Computed values

## Pd14ScTa (P4/mmm)
r²SCAN results
imaginary dielectric function ε_2 (interband only) at 0.5 eV: 84
imaginary dielectric function ε_2 (interband only) at 0.75 eV: 46
imaginary dielectric function ε_2 (interband only) at 1 eV: 35
imaginary dielectric function ε_2 (interband only) at 1.25 eV: 27
imaginary dielectric function ε_2 (interband only) at 1.5 eV: 24
imaginary dielectric function ε_2 (interband only) at 2 eV: 30

## As4AuLa2Pt3 (P-4m2)
r²SCAN results
imaginary dielectric function ε_2 (interband only) at 0.5 eV: 44
imaginary dielectric function ε_2 (interband only) at 0.75 eV: 40
imaginary dielectric function ε_2 (interband only) at 1 eV: 32
imaginary dielectric function ε_2 (interband only) at 1.25 eV: 24
imaginary dielectric function ε_2 (interband only) at 1.5 eV: 18
imaginary dielectric function ε_2 (interband only) at 2 eV: 15

## AgLaSi3Sr (Fmmm)
r²SCAN results
imaginary dielectric function ε_2 (interband only) at 0.5 eV: 22
imaginary dielectric function ε_2 (interband only) at 0.75 eV: 20
imaginary dielectric function ε_2 (interband only) at 1 eV: 14
imaginary dielectric function ε_2 (interband only) at 1.25 eV: 14
imaginary dielectric function ε_2 (interband only) at 1.5 eV: 13
imaginary dielectric function ε_2 (interband only) at 2 eV: 12

## Y5Ga2Sn2 (Cmce)
r²SCAN results
imaginary dielectric function ε_2 (interband only) at 3 eV: 9.2
imaginary dielectric function ε_2 (interband only) at 5 eV: 9.1

## GaPtZr2 (P21/m)
r²SCAN results
imaginary dielectric function ε_2 (interband only) at 0.5 eV: 68
imaginary dielectric function ε_2 (interband only) at 0.75 eV: 50
imaginary dielectric function ε_2 (interband only) at 1 eV: 33
imaginary dielectric function ε_2 (interband only) at 1.25 eV: 24
imaginary dielectric function ε_2 (interband only) at 1.5 eV: 23
imaginary dielectric function ε_2 (interband only) at 2 eV: 18

## S8Sc5Y3 (R-3m)
r²SCAN results
imaginary dielectric function ε_2 (interband only) at 3 eV: 1.2
imaginary dielectric function ε_2 (interband only) at 5 eV: 4.3

## Nb3GaC2 (P63/mmc)
r²SCAN results
imaginary dielectric function ε_2 (interband only) at 3 eV: 15
imaginary dielectric function ε_2 (interband only) at 5 eV: 11

## Au2Bi2Ga (C2/m)
r²SCAN results
imaginary dielectric function ε_2 (interband only) at 0.5 eV: 115
imaginary dielectric function ε_2 (interband only) at 0.75 eV: 73
imaginary dielectric function ε_2 (interband only) at 1 eV: 64
imaginary dielectric function ε_2 (interband only) at 1.25 eV: 51
imaginary dielectric function ε_2 (interband only) at 1.5 eV: 41
imaginary dielectric function ε_2 (interband only) at 2 eV: 27

## CuIn2Y (I4/mmm)
r²SCAN results
imaginary dielectric function ε_2 (interband only) at 3 eV: 12
imaginary dielectric function ε_2 (interband only) at 5 eV: 7.5

## Ge3La6N2 (I4/mmm)
r²SCAN results
imaginary dielectric function ε_2 (interband only) at 3 eV: 13
imaginary dielectric function ε_2 (interband only) at 5 eV: 7.7

## Au3Ba2SbSn4 (P-4m2)
r²SCAN results
imaginary dielectric function ε_2 (interband only) at 3 eV: 12
imaginary dielectric function ε_2 (interband only) at 5 eV: 5.8

## AgPdSc (Cmcm)
r²SCAN results
imaginary dielectric function ε_2 (interband only) at 0.5 eV: 56
imaginary dielectric function ε_2 (interband only) at 0.75 eV: 45
imaginary dielectric function ε_2 (interband only) at 1 eV: 22
imaginary dielectric function ε_2 (interband only) at 1.25 eV: 21
imaginary dielectric function ε_2 (interband only) at 1.5 eV: 18
imaginary dielectric function ε_2 (interband only) at 2 eV: 15